MgO, Pt-on-Mg substitution (PtMg), charge +1, spin 1/2, about D4h symmetry, nucleus: Mg with 6 O at 2.02 to 2.11 Å, 4.28 Å from the atom with the most spin, mean of 2 alike by r2SCAN on HSE06 geometries (remark: the isotropic part lacks core polarization) => isotropic part of the ²⁵Mg hyperfine tensor -5.73 MHz, axial component b of the ²⁵Mg hyperfine tensor (A$_∥$ = A$_{iso}$ + 2b) -0.67 MHz